First-principles data

In-Ga-Zn oxide (amorphous, 5:1:3 metal atomic ratio), O atom (bonded to 2 In, 1 Ga and 1 Zn; to 1 In, 1 Ga and 1 Zn without the defect; 3.27 Å from the defect) at an O vacancy (charge 0; the missing O was bonded to 2 In and 2 Zn; nearest metals Zn at 1.6 Å, Zn at 1.7 Å, In at 2.0 Å, In at 2.3 Å and Ga at 3.3 Å) by HSE06 on r²SCAN geometries (remark: such values missed their lab check; a learned potential made the glass; the structure isn't a minimum in HSE06; the sign means little, as η is near 1) -> ¹⁷O quadrupolar coupling constant C_Q 2.94 MHz